Al<sub>5</sub>Pt<sub>4</sub>Cu in P4/m, tetragonal was studied in PET-MAD-S 1.6 (machine-learned potential) (remark: doubtful: it relaxed to a cell whose proportions differ from the given one's by over 8%), where its frequency of the lowest Γ-point optical mode (negative values denote imaginary frequencies) equals 59.84 cm⁻¹.

Ga2AlBP4 in P-42m was studied in DFT-r2SCAN, where its frequency of the lowest Γ-point optical mode (negative values denote imaginary frequencies) equals 117.2 cm⁻¹.

K2FeGeTe4 in I-42m (+0.5% uniaxial strain along [001]) was studied in SevenNet-l3i5+D3(BJ) (machine-learned potential), where its frequency of the lowest Γ-point optical mode (negative values denote imaginary frequencies) equals 37.87 cm⁻¹.

Within DFT-HSE06, Zn<sub>2</sub>CuPd<sub>3</sub> in P4/mmm, tetragonal is found to have a frequency of the lowest Γ-point optical mode (negative values denote imaginary frequencies) of 96.78 cm⁻¹.

Within DFT-PBEsol, RbSiH2 in C2 (-1% biaxial strain in the (100) plane) is found to have a frequency of the lowest Γ-point optical mode (negative values denote imaginary frequencies) of 57.46 cm⁻¹, a direction-averaged optical dielectric constant of 3.592 and a static refractive index n(0) averaged over directions of 1.895.

Be<sub>2</sub>KBO<sub>3</sub>F<sub>2</sub> in R32, rhombohedral (biaxially strained by -0.75% in the (10-10) plane) was studied in DFT-PBEsol, where its frequency of the lowest Γ-point optical mode (negative values denote imaginary frequencies) equals 75.06 cm⁻¹, its direction-averaged optical dielectric constant equals 2.230 and its static refractive index n(0) averaged over directions equals 1.493. Experiment gives unstrained Be2KBO3F2 (R32) a refractive index of 1.478 (single crystal, at 632.8 nm, in the basal plane).

Zn<sub>3</sub>Hg<sub>2</sub>S<sub>2</sub>Te<sub>3</sub> in Imm2, orthorhombic was studied in Stillinger-Weber (force field), where its frequency of the lowest Γ-point optical mode (negative values denote imaginary frequencies) equals 37.95 cm⁻¹.

Within DFT-HSE06, LaAuSO2 in P21 (-2.4% biaxial strain in the (001) plane) is found to have a frequency of the lowest Γ-point optical mode (negative values denote imaginary frequencies) of 50.02 cm⁻¹.